Computed values

clean MgO(100), surface Mg atom (bonded to 5 O, and to O of the adsorbate; 0.1 Å above the adsorbate-free surface's top heavy atom) beside intact adsorbed EtOH, adsorbate coverage of 0.71 per nm² by HSE06 ΔSCF on r2SCAN+rVV10 geometries (remark: its calibration, in a metal, may not carry over) => Mg 2p3/2 core-level binding energy (CLBE, from the surface's pre-adsorption vacuum level, aligned to one measured peak) 53.75 eV